Simulation summary

Calculations on the reaction Si-H + H2O → Si-OH + H2 of one molecule with one Si-H bond in a-SiN:H ([H] = 20 at.%, cell composition Si44N62H26) (at one 1.48 Å bond picked as typical, with the attacked Si bonded to H at 1.48, N at 1.74, N at 1.75 and N at 1.78 Å, and the leaving H to 1 Si) with PBE0-D3(BJ) on r²SCAN+rVV10 geometries (remark: the same calculation in r2SCAN+rVV10 missed its lab check on reaction energies; the glass is a bond-switching model) yield a ΔE_rxn (vs. free molecule + empty glass, by-product removed to the gas phase, negative = favourable) of -1.01 eV.
Calculations on SiMe3(NHSiMe3) adsorbed on bare β-Mo2N(001) (coverage 0.69 per nm², intact) with rev-vdW-DF2 (remark: the same calculation in r2SCAN+rVV10 missed its lab check; the surface is metastable, as it has a lower form; at best metastable, as a reacted form is lower in r2SCAN+rVV10) yield an adsorption energy, defined as E(adsorbate/surface) − E(surface) − E(free adsorbate) of -1.07 eV.
With ωB97X-D3(BJ), we obtain for the product complex of the vapor-phase ligand redistribution Pt(CH3)2(CO)2 + BH3 → PtH(CH3)(CO)2 + BH2CH3 (singlet) a ΔS(298 K, 1 bar) relative to separated reactants of -159.3 J/(mol K), a Pt–B bond length (additional bond between the reactants) of 2.30 Å, a Pt–B Mayer BO (additional inter-reactant bond) of 0.24, a Pt–H bond length (additional bond between the reactants) of 1.87 Å, a Pt–H Mayer BO (additional inter-reactant bond) of 0.31 and a Hirshfeld partial charge summed over the first reactant's atoms of 0.26 e.
With CCSD(T)//ωB97X-D3(BJ), we obtain for the gas-phase dissociative electron attachment e⁻ + GaMe3(NH3) → GaMe2(NH3) + CH3⁻ (remark: not checked against measurements) a thermodynamic threshold (T = 0 K) of 3.32 eV.